We ran MACE-MPA-0+D3(BJ) (machine-learned potential) on CsRbCaH4 (space group Cmcm, No. 63) and found that its incompressibility is 24 GPa.

When ZrSe2Br2 (space group P-1) is calculated with PET-MAD-S 1.6+D3(BJ) (machine-learned potential), the incompressibility is 22 GPa.